Calculated properties

hexagonal TaMo4CN4 (P-6m2, hexagonal), at the lattice parameters of TaNb4CN4; PBEsol; average DOS within approximately ±0.2 eV of the Fermi level 0.469 states/eV per atom
monoclinic PtNiGeSi (Pm, monoclinic), under biaxial strain of +1.5% in the (001) plane; PBE; average DOS within approximately ±0.2 eV of the Fermi level 0.341 states/eV per atom; energy relative to the unstrained structure 4.497 meV per atom; average in-plane stress (σxx + σyy)/2 (tensile > 0) 3.277 GPa